{"formula": "rhombohedral Al4Hf2ZrC6", "sg": "No. 160", "xc": "HSE03", "N(E) within ~0.4 eV of E_F [states/eV per atom]": 0.097}
{"formula": "Ti5Ir3", "sg": "P63/mcm", "case": "neutral H interstitial, 32-atom cell", "xc": "DFT-r2SCAN", "N(E) within ~0.4 eV of E_F [states/eV per atom]": 0.965}
{"formula": "L10 AuCu", "case": "substitutional Zn on the Cu site, site fraction 1/16", "xc": "DFT (LDA)", "N(E) within ~0.4 eV of E_F [states/eV per atom]": 0.294}
{"formula": "tetragonal Nb5Pt4Cu", "sg": "No. 123", "xc": "optB86b-vdW", "N(E) within ~0.4 eV of E_F [states/eV per atom]": 0.759}
{"formula": "tetragonal FeIr6Pt", "sg": "No. 123", "case": "substitutional Ag on the Ir site (next to 2 Fe, 8 Ir and 2 Pt), site fraction 1/24", "xc": "DFT-PBEsol", "N(E) within ~0.4 eV of E_F [states/eV per atom]": 1.138, "spin polarisation near the Fermi level [%]": 14.08, "total magnetic moment per cell [Bohr magnetons]": 7.617, "largest local spin magnetic moment μ_spin [Bohr magnetons]": 2.342}
{"formula": "tetragonal Pd12Sn3Bi", "sg": "No. 123", "xc": "TASK", "N(E) within ~0.4 eV of E_F [states/eV per atom]": 0.264}
{"formula": "tetragonal ZrTi3Mn2", "sg": "No. 123", "xc": "DFT-HSE06", "N(E) within ~0.4 eV of E_F [states/eV per atom]": 0.597, "Hill shear modulus [GPa]": 66.13, "Young's modulus E in the Hill approximation [GPa]": 171.8, "elastic stiffness constant C11 [GPa]": 301.9, "elastic stiffness constant C12 [GPa]": 79.73, "elastic stiffness constant C13 [GPa]": 82.02}
{"formula": "δ-Al3Ni2", "sg": "No. 164", "case": "substitutional Pd on the Al site (6-fold site), site fraction 1/18", "xc": "optB88-vdW", "N(E) within ~0.4 eV of E_F [states/eV per atom]": 0.374}
{"formula": "rhombohedral GaGeSb", "sg": "No. 166", "case": "neutral H interstitial defect, supercell of 24 atoms", "xc": "DFT-HSE06", "N(E) within ~0.4 eV of E_F [states/eV per atom]": 0.152}
{"formula": "tetragonal Y2CdGe2", "sg": "No. 127", "xc": "optB88-vdW", "N(E) within ~0.4 eV of E_F [states/eV per atom]": 0.319}
{"formula": "rhombohedral Sc6NbO12", "sg": "No. 148", "xc": "DFT-HSE06", "N(E) within ~0.4 eV of E_F [states/eV per atom]": 0.453}
{"formula": "tetragonal FeCoHfSi2", "sg": "No. 119", "case": "neutral Co on the Fe site, supercell of 25 atoms", "xc": "r2SCAN+rVV10", "N(E) within ~0.4 eV of E_F [states/eV per atom]": 0.438}
{"formula": "rhombohedral HfTa3C3", "sg": "No. 160", "case": "substitutional Nb on the Ta site (site 3 of 3), site fraction 1/12", "xc": "DFT-HSE06", "N(E) within ~0.4 eV of E_F [states/eV per atom]": 0.323}
{"formula": "tetragonal Cr8Ru", "sg": "No. 139", "case": "neutral Cr monovacancy (8-fold site), supercell of 27 atoms", "xc": "DFT-r2SCAN", "N(E) within ~0.4 eV of E_F [states/eV per atom]": 0.847}
{"formula": "hexagonal Ti2MoAlC2", "sg": "No. 186", "case": "neutral Ti on the Al site, supercell of 48 atoms", "xc": "DFT-r2SCAN", "N(E) within ~0.4 eV of E_F [states/eV per atom]": 0.383}
{"formula": "tetragonal Ti2Pt2Cu2InAl", "sg": "No. 115", "case": "substitutional Hf on the Ti site (14-fold site), site fraction 1/8", "xc": "DFT (LDA)", "N(E) within ~0.4 eV of E_F [states/eV per atom]": 0.437}
{"formula": "CsCl-type CoGa", "case": "substitutional Ta on the Co site, site fraction 1/16", "xc": "DFT-r2SCAN", "remark": "doubtful: the cells may be in different spin or electronic states, so their differences needn't come from the stated change", "N(E) within ~0.4 eV of E_F [states/eV per atom]": 0.432}
{"formula": "orthorhombic Zr2TiCo2Si3", "sg": "No. 36", "xc": "DFT-r2SCAN", "N(E) within ~0.4 eV of E_F [states/eV per atom]": 0.732, "formation energy referenced to the Cmcm phases of Zr3Co2Si3 and Ti3Co2Si3 [meV per atom]": 14.23}
{"formula": "orthorhombic Ag2ZnF5", "sg": "No. 63", "xc": "DFT-PBEsol", "N(E) within ~0.4 eV of E_F [states/eV per atom]": 0.483}
{"formula": "TaCo6Al", "sg": "P-6m2", "case": "neutral Al-on-Co antisite (site 2 of 2), 24-atom cell", "xc": "r2SCAN+rVV10", "N(E) within ~0.4 eV of E_F [states/eV per atom]": 0.779, "spin polarisation near the Fermi level [%]": -53.93, "total magnetic moment per cell [Bohr magnetons]": 17.12, "largest local spin magnetic moment μ_spin [Bohr magnetons]": 1.461}
{"formula": "trigonal HfZrSe2Te2", "sg": "No. 164", "case": "substitutional Sb on the Se site (next to 3 Hf), site fraction 1/16", "xc": "DFT (LDA)", "N(E) within ~0.4 eV of E_F [states/eV per atom]": 0.250}
{"formula": "VMo3Ga2C2", "sg": "P3m1", "xc": "optB88-vdW", "N(E) within ~0.4 eV of E_F [states/eV per atom]": 0.629}
{"formula": "Ta3Nb2Au", "sg": "P4/mmm", "case": "neutral Nb-on-Ta antisite (next to 4 Au, 4 Nb and 6 Ta), 24-atom cell", "xc": "mTASK", "N(E) within ~0.4 eV of E_F [states/eV per atom]": 0.854}
{"formula": "tetragonal Ag2ZnGeTe4", "sg": "No. 121", "case": "substitutional I on the Te site, site fraction 1/16", "xc": "DFT-PBEsol", "N(E) within ~0.4 eV of E_F [states/eV per atom]": 0.241}
{"formula": "Mg3Ru3Ga2B", "sg": "P31m", "case": "In substituting for Ga, 1 in 6", "xc": "DFT-PBEsol", "N(E) within ~0.4 eV of E_F [states/eV per atom]": 0.562}
{"formula": "tetragonal Zr4IrGa", "sg": "No. 97", "xc": "DFT-r2SCAN", "N(E) within ~0.4 eV of E_F [states/eV per atom]": 0.980}
{"formula": "trigonal discandium carbide (Sc2C)", "sg": "No. 164", "case": "substitutional Pb on the Sc site, site fraction 1/18", "xc": "DFT (LDA)", "N(E) within ~0.4 eV of E_F [states/eV per atom]": 0.814}
{"formula": "tetragonal TiCoAgAl", "sg": "No. 99", "case": "neutral Co monovacancy, supercell of 32 atoms", "xc": "r2SCAN+rVV10", "remark": "doubtful", "N(E) within ~0.4 eV of E_F [states/eV per atom]": 0.583, "spin polarisation near the Fermi level [%]": 19.48, "total magnetic moment per cell [Bohr magnetons]": 5.838, "largest local spin magnetic moment μ_spin [Bohr magnetons]": 1.044}
{"formula": "Zr2MoRh", "sg": "Fm-3m", "case": "neutral Mo-on-Rh antisite, 32-atom cell", "xc": "DFT-PBEsol", "remark": "doubtful", "N(E) within ~0.4 eV of E_F [states/eV per atom]": 0.851}
{"formula": "orthorhombic TiCo2NiSi2", "sg": "No. 31", "xc": "OFR2", "N(E) within ~0.4 eV of E_F [states/eV per atom]": 0.754}
{"formula": "Co5NiAl6", "sg": "Immm", "xc": "HISS", "N(E) within ~0.4 eV of E_F [states/eV per atom]": 0.263, "spin polarisation near the Fermi level [%]": -18.11, "largest local spin magnetic moment μ_spin [Bohr magnetons]": 1.433}
{"formula": "orthorhombic La2ScIr4Ga3", "sg": "No. 21", "case": "substitutional Ag on the Ir site (site 3 of 3), site fraction 1/12", "xc": "rMS-RPBEl", "N(E) within ~0.4 eV of E_F [states/eV per atom]": 0.547}